Li₄InAsO₆ (space group C2, No. 5), Li_{In} defect, optimal growth conditions for forming the defect
functional: r2SCAN with HSE06 band edges
formation energy with Fermi level in mid gap: 0.00 eV

InAsSe₃ (space group Cmc2₁, No. 36), V_{Se} defect, 4a site at x = 0, y = 0.08, z = 0.34, growth conditions giving the lowest defect formation energy
functional: r2SCAN+rVV10 with HSE06 band edges
remark: further charges may be stable
formation energy with Fermi level in mid gap: 1.31 eV